First-principles data

compound; space group; system; theory; result
CsCo(SeO₄)₂; P-3, no. 147; -; r2SCAN+U; volume 16.4 Å³ per atom
Tl₂CdSnTe₄; I-42m, no. 121; temperature: 300, doping: 20; r2SCAN's bands with HSE06's correction to the gap (with spin-orbit coupling); computed band gap with spin-orbit coupling, negative for an overlap 0.69 eV
ScCrFeSi₂; P4₂/mmc, no. 131; -; r²SCAN; "density 4.70 g/cm³; energy above competing phases 38 meV/atom; cohesive energy 4.78 eV/atom; states at Fermi level 0.41 per eV per atom"
NiHf₂Te₄; Pm, no. 6; -; r2SCAN+rVV10; volume 27.9 Å³ per atom
NaAl₃Ge₂O₉; P-3, no. 147; -; r²SCAN; formation energy -2.54 eV per atom
Li₈Mn₂ON₄; I4/m, no. 87; -; r2SCAN+rVV10; magnetic moment 0.00 μB per atom
Li₄CrF₆; Cmmm, no. 65; -; r2SCAN+U; computed least direct gap 3.28 eV
Ca₂CrOsO₆; P2₁/c, no. 14; -; GGA-PBE; volume 11.3 Å³ per atom
ZnMn2O3; Cc; -; r²SCAN; energy above competing phases 13 meV/atom
GeSb₂O₆; P312, no. 149; -; r2SCAN+rVV10; magnetic moment 0.00 μB per atom
YHfF7; P21; -; HSE; computed least direct gap 9.19 eV
Na2BaTiSe4; Fddd; -; GGA-PBE; magnetic moment 0.00 μB per atom
CaBeGe; P4/nmm, no. 129; -; r²SCAN; volume 18.6 Å³ per atom
RbAgF3; I4/mcm; -; r²SCAN; formation energy -2.07 eV per atom
Rb₂CuFeCl₆; R-3m, no. 166; -; r2SCAN+rVV10; magnetic moment 0.00 μB per atom
ZrTi₂Ru; P4/mmm, no. 123; -; r²SCAN; "density 6.98 g/cm³; energy above competing phases 59 meV/atom; cohesive energy 5.70 eV/atom; states at Fermi level 0.90 per eV per atom"
RbCdAs; P4/nmm, no. 129; -; HSEsol; magnetic moment 0.00 μB per atom
Sr₂SbBr; R-3m, no. 166; -; r2SCAN+rVV10; formation energy -1.70 eV per atom
AgFeOF₂; F222, no. 22; -; r2SCAN+U; density 5.33 g/cm³
Mn2(CN2)S; P-6m2; -; HSE; computed least direct gap 3.16 eV
AgCd; Immm; -; r²SCAN; magnetic moment 0.00 μB per atom
Heusler Co₂TiAl; -; double counting: fixed, kelvin: 600; PBEsol+DMFT at 600 K with a fixed double counting, paramagnetic; "paramagnet's gap by DMFT 0.0 eV; mass enhancement by DMFT 1.7; electronic heat capacity coefficient γ by DMFT, per formula unit 19.6 mJ/(mol K²); paramagnet's largest lasting local moment along one axis by DMFT 0.4 μB; largest instantaneous local moment along one axis by DMFT 1.58 μB"
Ce₂Ti₇N₁₁; C2/m, no. 12; -; GGA-PBE; "density 5.91 g/cm³; energy above competing phases -4 meV/atom; cohesive energy 6.72 eV/atom; states at Fermi level 0.37 per eV per atom"
TiTaCS₂; P3m1, no. 156; -; r2SCAN+rVV10; volume 15.3 Å³ per atom